cubic LaMn3O4 in #223 by HSE06 hybrid DFT → magnetization M 1.75 μB/atom